First-principles data

Calculations on Al–Me-amd bond scission in Al(Me-amd)(C<sub>2</sub>H<sub>5</sub>)<sub>2</sub>* to Al(C<sub>2</sub>H<sub>5</sub>)<sub>2</sub>* + Me-amd* on the Al/Sc-terminated Al<sub>3</sub>Sc(111) slab (Me-amd: N,N'-dimethylacetamidinate) with harmonic transition-state theory on RPBE//rev-vdW-DF2 yield a 300 °C reverse rate constant per site at unit coverages, log10(k/s⁻¹) of 10.1 and a log10 of the reactive sticking coefficient at 300 °C of -13.5.

Calculations on the reaction CH3CHC(O)CHCCHCHCH* → CH3CHC(O)CHCCHCHC* + H* on Ru(0001) with rev-vdW-DF2 (remark: this method missed its lab check) yield an activation barrier relative to the adsorbed reactant of 0.29 eV.

With r²SCAN, we obtain for v<sub>Al</sub>-Ru<sub>Al</sub> in alpha-Al (in the lowest-energy configuration along its migration path) (remark: a rival form or path lies close; the same calculation in PBEsol missed its lab check) a P<sub>min</sub>, lowest principal value of the elastic dipole tensor P<sub>ij</sub> (P > 0 for expansion) of -7.1 eV, a second-largest principal component of the elastic dipole tensor (positive if the defect expands the lattice) of -7.1 eV and an elastic dipole tensor, max. principal value (> 0 for expansion) of -6.4 eV.

Calculations on electron-impact dissociative attachment of FeBr(CO)<sub>2</sub> gas forming Fe(CO)<sub>2</sub> and Br⁻ with r2SCAN-D4//ωB97X-D3(BJ) (remark: not checked against measurements; the double hybrid and the other functionals disagree; a ground state's spin is unsure) yield a thermochemical onset at 0 K of 0.51 eV.

With optB88-vdW//rev-vdW-DF2, we obtain for adsorbed (CH3)2NNH2 on Ni(111) (remark: the same calculation in rev-vdW-DF2 missed its lab check) an adsorption energy ΔE<sub>ads</sub> (exothermic negative) of -1.47 eV and a formation energy E<sub>f</sub> with respect to gaseous CH<sub>4</sub>, NH<sub>3</sub> and H<sub>2</sub> of 1.91 eV.

Calculations on a neutral Co atom interacting with a neutral Tc atom in vacuum (lowest state found, referenced to the free atoms) with scalar-relativistic Hartree-Fock (remark: not checked against measurements) yield a pair interaction energy at an interatomic distance of 1.2 Å of 43.91 eV, a pair interaction energy at an interatomic distance of 1.3 Å of 29.61 eV, a pair interaction energy at an interatomic distance of 1.4 Å of 21.51 eV, a pair interaction energy at an interatomic distance of 1.5 Å of 16.26 eV, a pair interaction energy at an interatomic distance of 1.6 Å of 12.04 eV and a pair interaction energy at an interatomic distance of 1.8 Å of 6.416 eV.

Calculations on an O atom (bonded to 3 Ga; 3.76 Å from the defect) at interstitial H (charge -1; as a hydroxyl; nearest metals Ga at 2.4 Å, Ga at 2.7 Å, In at 2.7 Å, Ga at 2.9 Å and Ga at 3.6 Å) in a-InGaO (In:Ga = 1:5) with r²SCAN (remark: not checked against measurements; a learned potential made the glass; metals trap two of the electrons, and in HSE06 such forms are almost never as stable as charge +1; includes a lasting rearrangement of the glass; without the cell's charged background, about 0.2 eV higher per unit of positive charge; with the core hole its sign may differ) yield an initial-state ΔBE(O 1s) vs. the O mean in the defect-free film of 0.34 eV and an initial-state oxygen 1s core-electron binding energy minus that of the same atom without the defect of 0.01 eV.

With LAK on r2SCAN geometries, we obtain for a Ga atom (bonded to 4 O; 1.77 Å from the defect) at an O vacancy (charge +2; the missing O was bonded to 2 In and 1 Ga; nearest metals Ga at 1.8 Å, In at 2.5 Å, In at 2.6 Å, In at 2.9 Å and In at 3.4 Å) in a-InGaO (In:Ga = 2:1) (remark: such values missed their lab check; a learned potential made the glass; includes a lasting rearrangement of the glass) a ⁷¹Ga quadrupole coupling constant (C_Q) of 22.7 MHz.

Calculations on LaNiAsO (P4/nmm) (cell and coordinates from the r²SCAN meta-GGA) with r2SCAN with spin–orbit coupling yield a ballistic conductance per unit area across the (001) plane of 0.0352 ×10¹⁵ S/m², a ballistic conductance per unit area across the (100) plane of 0.564 ×10¹⁵ S/m², a ballistic conductance per unit area across the (110) plane of 0.535 ×10¹⁵ S/m², a ballistic conductance per unit area across the (101) plane of 0.506 ×10¹⁵ S/m² and a ballistic conductance per unit area across the (111) plane of 0.505 ×10¹⁵ S/m².

With r2SCAN+rVV10, we obtain for an unsupported orthorhombic GeO<sub>2</sub>(110) film (α-PbO<sub>2</sub> type, Pbcn, 5 cation layers) (indices based on a 4.3 × 5.3 × 4.8 Å unit cell, bare surfaces) (remark: not checked against measurements) an average Bader charge on the cations of cation plane 1, counting inwards from the surface (mean of the two sides) of 2.52 e, an average Bader charge on the cations of cation plane 2, counting inwards from the surface (mean of the two sides) of 2.59 e and an average Bader charge on the cations of cation plane 3, counting inwards from the surface (mean of the two sides) of 2.59 e.

Calculations on the Al(CH<sub>3</sub>)<sub>3</sub> + CH<sub>3</sub>OH → Al(CH<sub>3</sub>O)(CH<sub>3</sub>)<sub>2</sub> + CH<sub>4</sub> protolysis transition state in the gas phase (via the spin-singlet route) with ωB97X-D3(BJ) yield a bond-forming H···C distance of 1.49 Å and a MBO of the forming H–C bond of 0.37.

With r2SCAN+rVV10, we obtain for butanethiol adsorbed on methylated a-SiO<sub>2</sub> slab modeling SiOCH, bearing 2.8 Si-CH<sub>3</sub> groups and 1.4 OH groups per nm² (in-plane cell area 1.45 nm²) (remark: one patch of a glass that a learned potential made; the slab may have a lower form) a Δμ per cell on adsorption (positive for positive end outward) of 0.01 e Å, a zero-point correction to the adsorption energy, ΔE<sub>ZPE</sub> of 0.04 eV and an entropy change on adsorption (harmonic approximation, 250 °C, 1 bar) of -168 J/(mol K).

With HSE06 on r2SCAN geometries, we obtain for an O atom (bonded to 3 In and 1 Zn at 2.08 to 2.32 Å) in amorphous In-Ga-Zn oxide (In:Ga:Zn = 3:1:2) (defect-free, quenched sample 7) (remark: such values missed their lab check; a learned potential made the glass) a ¹⁷O C_Q of -3.43 MHz.

With r²SCAN, we obtain for a Zn atom (neighbours O at 1.93, 1.95 and 1.98 Å; H at 1.70 Å; nearest metal Ga at 3.07 Å; 1.7 Å from the defect) at an O vacancy holding two H (charge 0; as two H on metals; the missing O was bonded to 2 In and 1 Zn; nearest metals In at 2.0 Å, Zn at 2.1 Å, In at 2.1 Å, Zn at 3.6 Å and Zn at 3.6 Å) in low-density amorphous structure of InGaZnO<sub>4</sub> at 5.53 grams per cubic centimetre (remark: such values missed their lab check; a learned potential made the glass) a ⁶⁷Zn quadrupolar coupling constant C_Q of -6.4 MHz and a η<sub>Q</sub> of 0.89.

Calculations on the reaction N-H* + SiCl4 → N-SiCl3* + HCl on amorphous Si<sub>2</sub>N<sub>2</sub>O surface terminated with 1.7 NH<sub>2</sub>, 3.4 OH and 3.4 NH groups per nm² (in-plane cell area 1.18 nm²) with r2SCAN+rVV10 (remark: this method missed its lab check on barriers; its edge-sharing tetrahedra may be unusually reactive; one patch of a glass that a learned potential made; the slab has a lower form) yield a reaction barrier from the adsorbed state of 0.48 eV and a transition-state level, with the zero of energy at the separated reactants of 0.03 eV.

With optB88-vdW//r2SCAN+rVV10, we obtain for the reaction O-[C4H12NSi]* + MoCl5 → O-MoCl4* + [C4H12NSi]Cl* at a full inhibitor layer of bis(dimethylamino)dimethylsilane (bound by SiMe2(NMe2)2 + H* → SiC4H12N* + C2H7N; 2.0 per nm²), less one molecule per cell, on amorphous TiO<sub>2</sub> film surface with an areal OH density of 4.1/nm² (in-plane cell area 1.46 nm²) (remark: not checked against measurements; an unconfirmed saddle; one patch of a glass that a learned potential made) a transition-state level, with the zero of energy at the separated reactants of 0.09 eV and a reaction barrier from the adsorbed state of 1.64 eV.

With ωB97X-D3(BJ), we obtain for the transition state of the gas-phase oxidative addition Ir(C2H4)(acac) + H2O → IrH(C2H4)(acac)(OH) (singlet path; acac: acetylacetonate) a r(O–H) for the bond being broken of 1.40 Å, a Mayer bond order (MBO) of the O–H bond being broken of 0.31, a bond-forming Ir···O distance of 2.07 Å, a MBO of the forming Ir–O bond of 0.67, a bond-forming Ir···H distance of 1.59 Å and a MBO of the forming Ir–H bond of 0.71.

Calculations on the reaction CH3O* → HCHO* + H* on Al-terminated θ-CuAl2(001) with r2SCAN+rVV10//rev-vdW-DF2 (remark: the same calculation in rev-vdW-DF2 missed its lab check) yield an activation barrier relative to the adsorbed reactant of 1.59 eV.

Calculations on Pd/Pt(110) (single adatom) with transition-state theory on RPBE with PBEsol's prefactor (remark: the same calculation in r2SCAN+rVV10 missed its lab check on barriers) yield a site-to-site jump frequency per path along the easiest direction at 25 °C of 56 s⁻¹, a site-to-site jump frequency per path along the easiest direction at 100 °C of 7700 s⁻¹, a site-to-site jump frequency per path along the easiest direction at 250 °C of 2.1e+06 s⁻¹ and a site-to-site jump frequency per path along the easiest direction at 400 °C of 4.8e+07 s⁻¹.

Calculations on a hydroxyl's O at interstitial H (charge +1) in amorphous indium gallium zinc oxide with an atomic ratio of In:Ga:Zn = 1:3:6 with r2SCAN with a full core hole (remark: such values missed their lab check; a learned potential made the glass; some sites aren't minima in HSE06; some sites include a lasting rearrangement of the glass) yield an average oxygen K-edge X-ray absorption threshold of 15 sites, taken where the cross section reaches 0.25 Mb with 1 eV broadening and calibration against the measured peak of ZnO of 533.56 eV, a lowest site-resolved O K-edge NEXAFS onset (15 sites, threshold of 0.25 Mb, spectra broadened by 1 eV and calibrated to the experimental peak of ZnO) of 533.11 eV, a maximum O K-edge absorption onset over 15 sites (cross-section threshold 0.25 Mb, 1 eV broadening, calibrated to the measured ZnO peak) of 534.04 eV, a spread (1 s.d.) of the X-ray absorption onset at the oxygen K edge among 15 sites of 0.35 eV, an O K-edge absorption onset averaged over the 3 sites bonded to 1 Ga and 1 Zn (0.25 Mb threshold, 1 eV broadening, calibrated to the measured ZnO peak) of 533.66 eV and an O K-edge absorption onset averaged over the 3 sites bonded to 1 In and 2 Zn (0.25 Mb threshold, 1 eV broadening, calibrated to the measured ZnO peak) of 533.30 eV.

Calculations on calcium- and zirconium-codoped wurtzite AlN, with 8.33% and 8.33% of cation sites occupied, respectively (zero stress, one Al<sub>40</sub>Ca<sub>4</sub>Zr<sub>4</sub>N<sub>48</sub> SQS supercell, best unconstrained minimum-energy path found for switching 48 f.u.) with r2SCAN+rVV10 yield a cell volume per cation at the saddle point of 22.81 Å3, a c/a at the transition state of 1.573 and a calculated electronic band gap (at the transition state) of 2.78 eV.

Calculations on perovskite SrTiO<sub>3</sub>:Ba (3 Ba_Sr per 4 f.u.) (lowest arrangement found, (110) film at +2% biaxial strain, space group Pm, pseudocubic axes a ≤ b) with LDA (remark: the same calculation in PBEsol on the r2SCAN+rVV10 structure missed its lab check; for one orientation of the dopants) yield an ε<sub>∞</sub> along a of 6.10, a high-frequency relative permittivity ε<sub>∞</sub> in the b direction of 6.10 and a high-frequency dielectric constant along c of 5.80.

Calculations on bare m-HfO<sub>2</sub>(001) in a rearranged geometry after 1:2 exchange of oxygen for bromine at 5.7 O sites/nm² (1.05 nm² slab cell) with r2SCAN+rVV10 (remark: a rebuilt layer, which a real surface needn't reach) yield a mean q<sub>Bader</sub>(Hf) before modification, lifted surface Hf bonded to 3 added Br atoms of 2.63 e and an average Bader charge after modification on lifted surface Hf bonded to 3 added Br of 2.43 e.

Calculations on O⁻ formation via the gas-phase ion-pair process SbO + e → O⁻ + Sb⁺ + e with B2GP-PLYP-D3(BJ)//ωB97X-D3(BJ) (remark: not checked against measurements; an atom's spin-orbit lowering may be too small) yield a thermochemical onset at 0 K of 11.49 eV.

With harmonic transition-state theory on optB88-vdW//rev-vdW-DF2, we obtain for the reaction CH<sub>2</sub>C(O)CHNCH<sub>2</sub>O* + O* → CH<sub>2</sub>C(O)CHNCHO* + OH* on the Cu(111) surface (remark: the same calculation in rev-vdW-DF2 missed its lab check on barriers) a common logarithm of the rate constant of the forward reaction in s⁻¹ per site, at 200 °C and unit coverages of 5.3, a common logarithm of the rate constant of the forward reaction in s⁻¹ per site, at 300 °C and unit coverages of 6.7, a common logarithm of the rate constant of the forward reaction in s⁻¹ per site, at 400 °C and unit coverages of 7.7 and a 300 °C reverse rate constant per site at unit coverages, log10(k/s⁻¹) of 1.5.

With RPBE//r2SCAN+rVV10, we obtain for the reaction Zr(acac)* + F* + Sn(acac)2(g) → Zr(acac)2* + SnF(acac)(g) at a top Zr atom (originally bonded to 6 F) on β-ZrF4(100) (1.54 nm² cell) (remark: not checked against measurements; crowded by its periodic images) a reaction energy for uptake of the ligand of 0.66 eV.

Calculations on the (111) ISF in ZnS (F-43m) (ε<sub>∥</sub> = +2% (biaxial, in-plane, tension positive)) with PBEsol on r2SCAN geometries yield a −eΔφ across the fault, going toward the cation face (φ = electrostatic potential) of 0.042 eV.

Calculations on the ionizing collision of an electron with a free ScCl<sub>3</sub>(PH<sub>3</sub>) molecule producing ScCl<sub>2</sub>(PH<sub>3</sub>) + Cl⁺ + 2e with r2SCAN-D4//ωB97X-D3(BJ) (remark: not checked against measurements) yield a thermochemical onset at 0 K of 18.31 eV.

With transition-state theory with Eckart tunneling on PBE0-D3(BJ)//ωB97X-D3(BJ), we obtain for the gas-phase reaction between Si(CH<sub>3</sub>)<sub>4</sub> and OH yielding Si(CH<sub>2</sub>)(CH<sub>3</sub>)<sub>3</sub> and H<sub>2</sub>O by abstraction a log10 k at 100 °C (high-pressure limit, k in cm³ molecule⁻¹ s⁻¹) of -10.2, a log10 k at 200 °C (high-pressure limit, k in cm³ molecule⁻¹ s⁻¹) of -10.5, a log10 k at 300 °C (high-pressure limit, k in cm³ molecule⁻¹ s⁻¹) of -10.7 and a log10 k at 400 °C (high-pressure limit, k in cm³ molecule⁻¹ s⁻¹) of -10.8.

With rev-vdW-DF2, we obtain for the formation of Al(CH<sub>3</sub>CH(CH<sub>2</sub>)CH<sub>3</sub>)Cl* and CH<sub>3</sub>CH(CH<sub>2</sub>)CH<sub>3</sub>* from Al(CH<sub>3</sub>CH(CH<sub>2</sub>)CH<sub>3</sub>)2Cl* on the RuAl(100) slab terminated by Al atoms (remark: this method puts whole depositions too far uphill) a reaction energy with each species adsorbed separately of 0.33 eV.

Calculations on the gas-phase dissociative electron attachment e⁻ + GaMe2Br → GaMe2⁻ + Br with ωB97M-V//ωB97X-D3(BJ) (remark: not checked against measurements) yield a thermochemical onset at 0 K of 3.07 eV.

With HISS + one-dimensional multiphonon theory with HSE06 coupling, we obtain for C<sub>i</sub> in β-Si<sub>3</sub>N<sub>4</sub> (P6<sub>3</sub>/m) (net magnetization 2 μB (q = 0), 1 μB (q = -1)) (remark: other routes probably dominate; near or past the s-wave limit, so it only shows fast capture; such values missed their lab check badly, and real capture can be far faster) a direct multiphonon-emission cross section for valence-band hole capture at 300 K, q = -1 of 2.6e-17 cm².